First-principles data

Compound  Symmetry  Case  Method  Remark  Result
Pd2Si (palladium silicide)  P-62m  Li_i defect  optB86b-vdW on r2SCAN geometries  not checked against measurements  dissolution energy of Li, referenced to bulk Li -0.23 eV
RuTi  Pm-3m  Si on Ru's site, rich limits set by the pure elements or spontaneous vacancies, ignoring other compounds  PBEsol on r2SCAN geometries  not checked against measurements  defect formation energy of dissolved Si, Ru-rich chemical potentials, bulk Si reference 0.66 eV; defect formation energy of dissolved Si, Ti-rich chemical potentials, bulk Si reference -0.85 eV
CoSi2 (cobalt silicide)  Fm-3m  P bound to the Co vacancy, vacancy creation plus P insertion beside 8 Si, PH3 dissociating to supply P and give off H2, removed Co at the pure element's chemical potential  DFT-r2SCAN  not checked against measurements  solution energy without ZPE correction 1.45 eV; ZPE-corrected solution energy 1.26 eV
TiSi (titanium silicide)  Pnma  Ca_Si defect  RPBE on r2SCAN geometries  not checked against measurements  Ca impurity formation energy, referenced to bulk Ca and bulk Si 4.96 eV
Ta2C (tantalum carbide)  P-3m1  Rh_Ta defect, element-rich limits at μ_i = μ_i(pure element) or where a vacancy formation energy reaches zero, other compounds neglected  DFT-r2SCAN  not checked against measurements  defect formation energy of dissolved Rh, Ta-rich chemical potentials, bulk Rh reference 2.02 eV; defect formation energy of dissolved Rh, C-rich chemical potentials, bulk Rh reference 0.93 eV
Pd  Fm-3m  Br–vacancy complex, Br neighboring 12 Pd, incl. vacancy formation, μ_Br from HBr with H2 as product  PBEsol on rescaled r2SCAN geometries  not checked against measurements; run without spin, though r2SCAN would give the crystal moments  solution energy without ZPE correction 1.58 eV; solution energy including r2SCAN zero-point energy 1.56 eV
TaN (tantalum nitride)  P-62m  Pt_N defect  optB86b-vdW on r2SCAN geometries  not checked against measurements; may not be converged with the cell's size  heat of solution of platinum (references: bulk Pt, N2) 7.71 eV
Ti5Si3 (titanium silicide)  P6_3/mcm  Y_Ti defect, most favorable crystallographically distinct site, rich conditions limited only by the pure elements or spontaneous vacancies, no other intermetallics or compounds included  DFT-r2SCAN  not checked against measurements  defect formation energy of dissolved Y, Ti-rich chemical potentials, bulk Y reference 0.92 eV; defect formation energy of dissolved Y, Si-rich chemical potentials, bulk Y reference -0.39 eV
Au-Al compound AuAl2  Fm-3m  Pt_Au defect  RPBE on r2SCAN geometries  not checked against measurements  Pt impurity formation energy, referenced to bulk Pt and bulk Au -1.58 eV
Sc-Al compound ScAl  Pm-3m  Co_Al defect, element-rich limits at μ_i = μ_i(pure element) or where a vacancy formation energy reaches zero, other compounds neglected  DFT-r2SCAN  not checked against measurements  defect formation energy of dissolved Co, Sc-rich chemical potentials, bulk Co reference -0.94 eV; defect formation energy of dissolved Co, Al-rich chemical potentials, bulk Co reference 0.04 eV
TaSi2 (tantalum silicide)  P6_222  Ir_Si defect, element-rich limits at μ_i = μ_i(pure element) or where a vacancy formation energy reaches zero, other compounds neglected  DFT-r2SCAN  not checked against measurements  defect formation energy of dissolved Ir, Ta-rich chemical potentials, bulk Ir reference 0.24 eV; defect formation energy of dissolved Ir, Si-rich chemical potentials, bulk Ir reference 0.93 eV
additional germanium atom in the amorphous TiO2 matrix  -  charge state +4, E_F at midgap, averaged over the lowest-energy site of each cell  PBEsol on r2SCAN geometries  not checked against measurements; a learned potential made the glass  E_sol (ref. bulk Ge) -3.06 eV; incorporation energy relative to an isolated Ge atom -7.21 eV
interstitial Sn solute atom in amorphous Si:H with c_H = 10 at.%  -  q = 0, ensemble mean over amorphous models, lowest-energy site in each  PBEsol on r2SCAN geometries  not checked against measurements; a learned potential made the glass; the glass settled further in some cells; this method may prefer other sites  E_sol (ref. bulk Sn) 0.24 eV; incorporation energy relative to an isolated Sn atom -3.33 eV
NbC (niobium carbide)  Fm-3m  Zr_Nb defect, element-rich limits at μ_i = μ_i(pure element) or where a vacancy formation energy reaches zero, other compounds neglected  DFT-r2SCAN  not checked against measurements  defect formation energy of dissolved Zr, Nb-rich chemical potentials, bulk Zr reference -2.10 eV; defect formation energy of dissolved Zr, C-rich chemical potentials, bulk Zr reference -2.16 eV
non-crystalline TiSi2O6  -  one HCl molecule, lowest-energy interstitial site of one cell, centre 3.12 Å from the nearest pristine host atom, shortest contact with the host H···O 2.18 Å  r2SCAN+rVV10  not checked against measurements; a learned potential made the glass; bonds of the glass change; for the intact gas, which may also react with the glass; counted from a lower form of the glass  solution energy (relative to the free gas, negative if bound) -0.44 eV; ZPE correction to the solution energy 0.05 eV
Ni2Si (nickel silicide)  Pnma  Sc_Si defect, element-rich limits at μ_i = μ_i(pure element) or where a vacancy formation energy reaches zero, other compounds neglected  RPBE on r2SCAN geometries  not checked against measurements  defect formation energy of dissolved Sc, Ni-rich chemical potentials, bulk Sc reference -0.96 eV; defect formation energy of dissolved Sc, Si-rich chemical potentials, bulk Sc reference 0.58 eV